Formula  Case  Theory  Remark  Result
amorphous InGaO_x (In/Ga = 1/1)  O atom (bonded to 2 In and 1 Ga; 3.91 Å from the defect) at interstitial H (charge -1; as a hydroxyl; nearest metals Ga at 2.3 Å, In at 2.5 Å, In at 2.8 Å, In at 3.1 Å and In at 3.4 Å)  DFT (r2SCAN)  not checked against measurements; a learned potential made the glass; metals trap two of the electrons, and in HSE06 such forms are almost never as stable as charge +1; includes a lasting rearrangement of the glass; without the cell's charged background, about 0.2 eV higher per unit of positive charge; with the core hole its sign may differ  initial-state chemical shift of the O 1s binding energy from its mean in the defect-free film -0.32 eV; O 1s binding energy shift without final-state effects, relative to the same atom in the absence of the defect 0.11 eV
InGaZnO4 (amorphous, low density, 4.75 g/cm³)  O atom (bonded to 2 In and 1 Zn; to 3 In and 1 Zn without the defect; 3.81 Å from the defect) at interstitial H (charge +1; as a hydroxyl; nearest metals In at 2.5 Å, In at 2.6 Å, In at 2.7 Å, Zn at 2.9 Å and Ga at 3.2 Å)  DFT (r2SCAN)  not checked against measurements; a learned potential made the glass; without the cell's charged background, about 0.2 eV higher per unit of positive charge; with the core hole its sign may differ  initial-state chemical shift of the O 1s binding energy from its mean in the defect-free film 0.44 eV; O 1s binding energy shift without final-state effects, relative to the same atom in the absence of the defect 0.14 eV
amorphous In-Ga-Zn oxide (In:Ga:Zn = 1:4:1)  O atom (bonded to 4 Ga; 2.84 Å from the defect) at interstitial H (charge -1; as a hydroxyl; nearest metals Ga at 2.6 Å, In at 2.7 Å, In at 2.8 Å, In at 2.9 Å and Zn at 2.9 Å)  DFT (r2SCAN)  not checked against measurements; a learned potential made the glass; metals trap two of the electrons, and in HSE06 such forms are almost never as stable as charge +1; includes a lasting rearrangement of the glass; without the cell's charged background, about 0.2 eV higher per unit of positive charge; with the core hole its sign may differ  initial-state chemical shift of the O 1s binding energy from its mean in the defect-free film 0.01 eV; O 1s binding energy shift without final-state effects, relative to the same atom in the absence of the defect -0.10 eV
amorphous oxide with a metal composition of In:Ga:Zn = 3:1:1  O atom (bonded to 3 In and 1 Ga; 3.84 Å from the defect) at an O vacancy holding one H (charge +1; as H on metal; the missing O was bonded to 2 In and 2 Zn; nearest metals Zn at 2.0 Å, In at 2.1 Å, In at 2.4 Å, Zn at 2.6 Å and Zn at 3.1 Å)  DFT (r2SCAN)  not checked against measurements; a learned potential made the glass; without the cell's charged background, about 0.2 eV higher per unit of positive charge; with the core hole its sign may differ  initial-state chemical shift of the O 1s binding energy from its mean in the defect-free film 0.28 eV; O 1s binding energy shift without final-state effects, relative to the same atom in the absence of the defect 0.00 eV
amorphous oxide with a metal composition of In:Ga:Zn = 3:2:1  O atom (bonded to 1 In, 1 Ga and 1 Zn; 3.47 Å from the defect) at an O vacancy holding two H (charge +2; as one H on metal and a hydroxyl; the missing O was bonded to 2 In and 1 Zn; nearest metals In at 1.9 Å, Zn at 2.3 Å, In at 2.6 Å, Ga at 2.9 Å and Ga at 3.3 Å)  DFT (r2SCAN)  not checked against measurements; a learned potential made the glass; without the cell's charged background, about 0.2 eV higher per unit of positive charge; with the core hole its sign may differ  initial-state chemical shift of the O 1s binding energy from its mean in the defect-free film 0.31 eV; O 1s binding energy shift without final-state effects, relative to the same atom in the absence of the defect 0.47 eV
amorphous oxide with a metal composition of In:Ga:Zn = 1:3:6  O atom (of a hydroxyl; neighbours Ga at 1.86 Å (which has 4 O), Zn at 1.91 Å (4 O); H at 1.005 Å; 1.0 Å from the defect) at interstitial H (charge +1; as a hydroxyl; nearest metals Zn at 2.4 Å, Ga at 2.5 Å, Zn at 2.6 Å, Zn at 2.8 Å and Zn at 2.9 Å)  DFT (r2SCAN)  not checked against measurements; a learned potential made the glass; without the cell's charged background, about 0.2 eV higher per unit of positive charge; with the core hole its sign may differ  initial-state chemical shift of the O 1s binding energy from its mean in the defect-free film 0.73 eV; O 1s binding energy shift without final-state effects, relative to the same atom in the absence of the defect 1.08 eV
amorphous InZnO_x (In/Zn = 5/1)  O atom (bonded to 4 In; 2.92 Å from the defect) at an O vacancy holding two H (charge 0; as two H on metals; the missing O was bonded to 3 In; nearest metals In at 2.0 Å, In at 2.1 Å, In at 2.3 Å, In at 2.8 Å and In at 3.3 Å)  DFT (r2SCAN)  not checked against measurements; a learned potential made the glass; with the core hole its sign may differ  initial-state chemical shift of the O 1s binding energy from its mean in the defect-free film -0.01 eV; O 1s binding energy shift without final-state effects, relative to the same atom in the absence of the defect -0.09 eV
HfO2/GaN(0001)  model's only O atom bonded to three Hf and one Ga in the amorphous HfO2 in a stack  PBEsol on HSE06 geometries  atoms' shifts narrowly missed their lab check; one small model of the interface  initial-state O 1s BE shift vs. the mean BE inside a-HfO2 0.50 eV